{"formula": "surface reaction Hf(N(CH3)2)3(NH3)* → Hf(N(CH3)2)3* + NH3* on HfN(100) with mixed Hf/N termination", "xc": "rev-vdW-DF2", "remark": "this method puts whole depositions too far uphill", "reaction energy (each species adsorbed separately) [eV]": -0.51}
{"formula": "decomposition of adsorbed CCHCHCHCCHCHC to adsorbed CHCHCCHCHCHC and adsorbed atomic carbon on the Pt(111) surface", "xc": "rev-vdW-DF2", "remark": "not checked against measurements", "reaction energy (each species adsorbed separately) [eV]": -0.12}
{"formula": "dehydroxylated α-quartz SiO2(0001) with siloxane bridges", "case": "etch step (*O)4Si + H2O(g) → (*O)3Si(OH) + *OH (H2O breaking the Si-O back bond), A_cell = 1.44 nm²", "xc": "rev-vdW-DF2//r2SCAN+rVV10", "remark": "not checked against measurements", "reaction energy (from the separated reactants to the product, at the best site found) [eV]": -0.67}
{"formula": "*CCHCHCHCC → *CCCHCHCC + *H over Ir(100)", "xc": "r2SCAN+rVV10//rev-vdW-DF2", "remark": "not checked against measurements", "reaction energy (each species adsorbed separately) [eV]": -0.48}
{"formula": "otherwise clean GaAs(110) surface", "case": "reaction SH* → S* + H* (decomposition of an adsorbed fragment; the group's H moves to a surface As atom that is bonded to its site) at two bonded surface atoms (Ga-SH and As-H), in-plane supercell area 1.35 nm²", "xc": "ωB97M-V//r2SCAN+rVV10", "remark": "not checked against measurements", "reaction energy (to the product, at the best site found) [eV]": 0.95}
{"formula": "the reaction SiBr2CH3* → SiBrCH3* + Br* on Si-terminated hexagonal MoSi2(10-11)", "xc": "r2SCAN+rVV10//rev-vdW-DF2", "remark": "not checked against measurements; the surface itself rearranges", "reaction energy (each species adsorbed separately) [eV]": -0.93}
{"formula": "the reaction Mo(NH3)(PF3)2* → Mo(PF3)2* + NH3* on Mo/N-terminated β-Mo2N(001)", "xc": "optB88-vdW//rev-vdW-DF2", "remark": "this method puts whole depositions too far uphill; the program warned about an electronic state", "reaction energy (each species adsorbed separately) [eV]": -0.21}
{"formula": "hydroxylated wurtzite ZnO(10-10), with 3.0 terminal OH, 3.0 bridging OH and 3.0 H2O per nm²", "case": "reaction O-H* + WF6 → O-WF5* + HF (first ligand exchange), 1.34 nm² cell", "xc": "HSE06-D3(BJ)//r2SCAN+rVV10", "remark": "not checked against measurements", "reaction energy (from the separated reactants to the separated products, at the best site found) [eV]": -1.09}
{"formula": "the reaction CH3CCHCCH* → CH2CCHCCH* + H* on Sc/Si-terminated ScSi(010) (axes c < a < b)", "xc": "rev-vdW-DF2", "remark": "not checked against measurements", "reaction energy (each species adsorbed separately) [eV]": 0.14}
{"formula": "CHCCHC* → 2 CHC* on Rh(100)", "xc": "optB88-vdW//rev-vdW-DF2", "remark": "not checked against measurements", "reaction energy (each species adsorbed separately) [eV]": -0.22}
{"formula": "β-Si3N4(0001) with NH2 at 6.0 × 10¹⁴ cm⁻² and NH at 6.0 × 10¹⁴ cm⁻²", "case": "reaction N-H* + SiMe2Cl2 → N-SiMe2Cl* + HCl (first ligand exchange), A_cell = 1.50 nm²", "xc": "HSE06-D3(BJ)//r2SCAN+rVV10 with a CCSD(T) cluster correction", "remark": "not checked against measurements; other bonds change too", "reaction energy (from the separated reactants to the separated products) [eV]": -0.15, "reaction energy (from the separated reactants to the adsorbed products, before desorption) [eV]": -1.07, "desorption energy of the gaseous product [eV]": 0.93}
{"formula": "the reaction I2* → 2 I* on Al-terminated D023-ZrAl3(110)", "xc": "optB88-vdW//rev-vdW-DF2", "remark": "not checked against measurements", "reaction energy (each species adsorbed separately) [eV]": -2.42}
{"formula": "the reaction NH3* → NH2* + H* on Mo(110) precovered with 3.6 PF3 per nm²", "case": "1.12 nm² cell", "xc": "RPBE//rev-vdW-DF2", "remark": "not checked against measurements", "reaction energy (each species adsorbed separately) [eV]": -0.67}
{"formula": "non-crystalline CaMgSi2O6", "case": "reaction Si-O + NH3 → Si-NH2 + H-O of one molecule with one Si-O bond, at one 1.6 Å bond picked as typical, with the attacked Si bonded to 4 O, and the leaving O to 1 Si, 1 Mg and 1 Ca at angles of 118° and 144° to the bond", "xc": "PBE0-D3(BJ) on r2SCAN+rVV10 geometries", "remark": "the same calculation in r2SCAN+rVV10 missed its lab check on reaction energies; a learned potential made the glass; other bonds change too; the search is unsure in glasses with a metal", "reaction energy (from the free gas and the empty glass, negative if favourable) [eV]": 0.89}
{"formula": "reaction SiH3CH3* → CH3* + SiH3* on Si-terminated MnP-type RhSi(011) (axes b < a < c) precovered with 8.8 Cl per nm²", "case": "slab cell with a surface area of 1.58 nm²", "xc": "optB88-vdW//rev-vdW-DF2", "remark": "not checked against measurements; a pose with a barely broken bond is lower; an adsorbed state may be short-lived", "reaction energy (each species adsorbed separately) [eV]": -0.17}
{"formula": "silicon-rich hydrogenated amorphous silicon nitride (SiN:H) with 13% H (modelled as Si52N56H16)", "case": "reaction Si-H + NH3 → Si-NH2 + H2 of one molecule with one Si-H bond, at one 1.48 Å bond picked as typical, with the attacked Si bonded to H at 1.48, N at 1.75, N at 1.76 and Si at 2.25 Å, and the leaving H to 1 Si", "xc": "PBE0-D3(BJ) on r2SCAN+rVV10 geometries", "remark": "the same calculation in r2SCAN+rVV10 missed its lab check on reaction energies; the glass is a bond-switching model", "reaction energy (from the free gas and the empty glass, with the by-product removed to the gas, negative if favourable) [eV]": -0.22}